DFT results

[r²SCAN] Cu2IrO4 in Imma: density = 8.28 g/cm3, E_hull (compound itself excluded from the hull) = 111 meV/atom, cohesive energy (E_coh) = 4.49 eV per atom, DOS at EF = 0.49 per eV per atom
[r2SCAN+rVV10] monoclinic AuScTe3 in P21/m, no. 11: mean atomic volume = 29 Å3/atom
[r2SCAN+rVV10] TiPt3Sb5 in P1: mean atomic volume = 22 Å3/atom
[r²SCAN] monoclinic Au5Ge3F in P21/m, no. 11: ΔHf = -0.3 eV per atom
[r²SCAN] AlMo4N5 in P3m1: density = 8.25 g/cm3, E_hull (compound itself excluded from the hull) = 89 meV/atom, cohesive energy (E_coh) = 5.68 eV per atom, DOS at EF = 0.36 per eV per atom
[r2SCAN+U] tetragonal Ti3O4 in P42/mnm, no. 136 (remark: not an altermagnet): spin polarisation of the current along its most favourable direction = 0.00 %, maximal altermagnetic spin-splitting energy = 0.00 eV, mean altermagnetic spin-splitting energy ⟨ΔE⟩ = 0.000 eV
[r²SCAN] cubic Cs2InSbCl6 (111) in Fm-3m, no. 225: ionisation energy = 4.7 eV
[r²SCAN] orthorhombic MgTi5Cr6Ge6 (031) in Amm2, no. 38: surface energy σ = 1.9 J m-2
[r2SCAN+rVV10] monoclinic Bi2Zn2Mn3In4Te8 in C2, no. 5: mean atomic volume = 33 Å3/atom
[r2SCAN+U] monoclinic InVO3 in C2, no. 5: density = 6.05 g/cm3, E_hull (compound itself excluded from the hull) = 30 meV/atom
[HSE06] monoclinic MnAl2O5 in C2/c, no. 15: calculated Eg (direct) = 3.26 eV, density = 4.39 g/cm3, E_hull (compound itself excluded from the hull) = 14 meV/atom
[r2SCAN+U] monoclinic V4SiO9 in Pc, no. 7: magnetization M = 0.0 Bohr magnetons per atom